DFT results

## bromellite (beryllium monoxide), diffusion of the Ti_{Be}-Va_{Be} complex, path: the lowest for long-range travel within one plane, charge 0
HSE06 results
remark: a rival form or path lies close; not checked against measurements
activation volume for migration (positive when the barrier increases with pressure): 3.9 Å3
rate of change of the diffusion barrier with equibiaxial tensile strain in the (001) plane: -231 meV/%
lower limit over orientations of the slope of hopping barrier versus tensile strain, uniaxial loading along [100]: -158 meV/%
maximum strain derivative of the migration barrier over orientations, uniaxial stress along [100] (tensile strain positive): -7 meV/%

## rutile GeO2 (P42/mnm), Sn migration by the vacancy mechanism, path: the lowest for long-range travel along one line, on Ge's site, paired with a vacancy of Ge, charge -4
PBEsol results
remark: a rival form or path lies close; not checked against measurements
activation volume for migration (positive when the barrier increases with pressure): 0.1 Å3
rate of change of the diffusion barrier with equibiaxial tensile strain in the (001) plane: -2 meV/%
lower limit over orientations of the slope of hopping barrier versus tensile strain, uniaxial loading along [100]: -108 meV/%
maximum strain derivative of the migration barrier over orientations, uniaxial stress along [100] (tensile strain positive): 107 meV/%